First-principles data

AgMgIn2V3O12 (C2/c); GGA-PBEsol; volume: 14 Å³ per atom
VFe3B4 (P21/m); r²SCAN; volume: 8 Å³ per atom
Pt3Ga2GeSi3 (Imm2); r²SCAN; volume: 17 Å³ per atom
TiV2O4 (Fd-3m); HSE06; volume: 11 Å³ per atom
Ba5V5O14 (P-3m1); r²SCAN+U; volume: 15 Å³ per atom
Ni8Zn3Si13 (F-43m); r²SCAN; volume: 13 Å³ per atom
InGaTe2 (P2/m); r²SCAN+rVV10; volume: 34 Å³ per atom
KFeSi3O8 (P3); r²SCAN+U; volume: 15 Å³ per atom